Formula, Functional, Remark, Result
gas-phase reaction [HfBr4]2 → 2 HfBr4, ωB97M-V//PBE0-D3(BJ), not checked against measurements, reaction enthalpy for dissociation at 298 K 28.4 kJ/mol; reaction Gibbs free energy at 298 K and 1 bar -17 kJ/mol; reaction Gibbs free energy at 500 K and 1 bar -50 kJ/mol; reaction Gibbs free energy at 700 K and 1 bar -84 kJ/mol
gas-phase reaction [BCl2(SH)]2 → 2 BCl2(SH), ωB97M(2)//PBE0-D3(BJ), not checked against measurements, reaction enthalpy for dissociation at 298 K -2.9 kJ/mol
gas-phase reaction [In(OEt)]2 → 2 In(OEt), ωB97M(2)//PBE0-D3(BJ), not checked against measurements, reaction enthalpy for dissociation at 298 K 159.1 kJ/mol
the gas-phase reaction [Be(OH)2]2 → 2 Be(OH)2, ωB97M-V//PBE0-D3(BJ) in PySCF, not checked against measurements, reaction enthalpy for dissociation at 298 K 211.5 kJ/mol
gas-phase reaction [ZnMe2]2 → 2 ZnMe2, CCSD(T)//PBE0-D3(BJ), not checked against measurements; the dimer is a loose pair, reaction enthalpy for dissociation at 298 K 10.9 kJ/mol
gas-phase reaction [Mo(NMe2)5]2 → 2 Mo(NMe2)5, ωB97M-V//PBE0-D3(BJ), not checked against measurements; a ground state's spin is unsure; the dimer is a loose pair, reaction enthalpy for dissociation at 298 K 37.7 kJ/mol; reaction Gibbs free energy at 298 K and 1 bar -22 kJ/mol; reaction Gibbs free energy at 500 K and 1 bar -66 kJ/mol; reaction Gibbs free energy at 700 K and 1 bar -111 kJ/mol
gas-phase reaction [Al(SMe)3]2 → 2 Al(SMe)3, ωB97M-V//PBE0-D3(BJ), not checked against measurements, reaction enthalpy for dissociation at 298 K 171.8 kJ/mol; reaction Gibbs free energy at 298 K and 1 bar 108 kJ/mol; reaction Gibbs free energy at 500 K and 1 bar 68 kJ/mol; reaction Gibbs free energy at 700 K and 1 bar 30 kJ/mol
gas-phase reaction [AlMe2(OiPr)]2 → 2 AlMe2(OiPr), CCSD(T)//PBE0-D3(BJ), not checked against measurements, reaction enthalpy for dissociation at 298 K 255.3 kJ/mol